## monoclinic Ni3PtSi4 in Pm, under biaxial strain of +1.5% in the (001) plane, other dimensions fixed
AM05 results
density of states within about 0.2 eV of the Fermi level: 0.281 states/eV per atom

## tetragonal Sn2YKO6 in P4/mmm
MACE-MPA-0 (machine-learned potential) results
shear modulus (Hill average): 87.69 GPa
Young's modulus (Hill average): 220.8 GPa
elastic constant C11: 279.8 GPa
elastic constant C12: 72.85 GPa
elastic constant C13: 91.48 GPa
elastic constant C33: 308.8 GPa

## NbTaSe2S2I4, two-dimensional structure, +0.75% in-plane uniaxial strain perpendicular to the shortest lattice vector
PBEsol results
transverse strain in the plane: -0.141 %

## CuGeO2 in Cmc21, on the lattice of SnGeO2
rev-vdW-DF2 results
net magnetic moment: 0.12 μB/atom

## orthorhombic Cu8NiPt3 in Pmmm, uniaxially strained by +0.75% along [100]
PBEsol results
lattice constant a: 3.692 Å
lattice constant b: 3.668 Å
lattice constant c: 10.95 Å
density: 12.91 g/cm³
mean distance to the nearest neighbour: 2.582 Å
shortest distance from Cu to its first shell of neighbours: 2.568 Å

## SiIn in P63mc
PBE results
formation energy: 0.48 eV/atom

## monoclinic Nb2ZrHfO8 in P2/m, uniaxially strained by -1.6% along [001]
PET-OMat-S (machine-learned potential) results
volume: 10.8 Å³/atom

## rhombohedral Zn5MgS6 in R3
BLYP results
mean electron effective mass: 0.17 m_e

## Hf2ZrMoN4 in P3m1, -1% biaxial strain in the (0001) plane
PBEsol results
strain normal to the (0001) plane: 0.693 %

## CaCo2P2 in I4/mmm, on the lattice of LaCo2P2
PBE results
calculated band gap: 0.00 eV

## Ca3Ti2VO9 in Cmcm
PBE+U results
lattice constant a: 5.612 Å
lattice constant b: 9.352 Å
lattice constant c: 13.50 Å

## cubic LiH in Fm-3m, +1.8% shear deformation between [110] and [001]
MACE-MPA-0 (machine-learned potential) results
energy relative to the unstrained cell: 0.397 meV/atom
shear stress: 0.897 GPa

## MnFePtNi in Pmmm
MACE-MPA-0 (machine-learned potential) results
remark: without LO-TO splitting
highest zone-center phonon frequency: 261 cm-1

## C14 Laves phase TiFe2 in P63/mmc, +2.4% uniaxial strain along [0001]
EAM (force field) results
energy relative to the unstrained cell: 5.311 meV/atom
uniaxial stress, positive in tension: 5.332 GPa

## rhombohedral SnCdPAs in R3m, uniaxially strained by -0.8% along [0001]
PBEsol results
lattice constant a: 4.257 Å
lattice constant c: 20.44 Å
density: 5.234 g/cm³
mean distance to the nearest neighbour: 2.562 Å
shortest distance from P to its first shell of neighbours: 2.590 Å
longest distance from P to its first shell of neighbours: 2.646 Å

## orthorhombic Al2CuTi in Pmn2_1
PET-OMat-S (machine-learned potential) results
lowest optical phonon at the zone centre (negative if imaginary): 86.94 cm⁻¹

## Mg2Sb in Fm-3m
revPBE+D3(BJ) results
volume: 25.4 Å³/atom

## monoclinic Ti2LaSbO6 in Cm, at 16 GPa
AM05 results
volume: 11.2 Å³/atom

## rhombohedral ZnMgSe2 in R3m
RPBE+U results
calculated band gap: 1.86 eV

## HfZrTiN3 in P3m1
r2SCAN results
formation energy: -1.90 eV/atom

## monoclinic Zn2CdSe3 in Cc
PBE results
volume: 25.5 Å³/atom

## cubic RbO4I in F-43m
PBE0 results
calculated smallest direct gap: 4.689 eV

## orthorhombic ZnMgO2 in Pmn2_1
r2SCAN results
volume: 11.8 Å³/atom

## rhombohedral NbSe2 in R-3m, at the lattice parameters of NbS2
rev-vdW-DF2 results
density of states within about 0.2 eV of the Fermi level: 0.572 states/eV per atom
mean Fermi velocity: 5.095 10⁵ m/s